{"compound": "monoclinic Al₄AsSbBi₂", "space_group": "P2/m", "method": "PET-MAD-S 1.6 (machine-learned potential)", "shear modulus (Hill average) [GPa]": 28.02, "Young's modulus (Hill average) [GPa]": 73.04, "Poisson's ratio (Hill average)": 0.303, "longitudinal speed of sound in a polycrystal [km/s]": 3.933, "transverse speed of sound in a polycrystal [km/s]": 2.090, "elastic Debye temperature [K]": 243.2}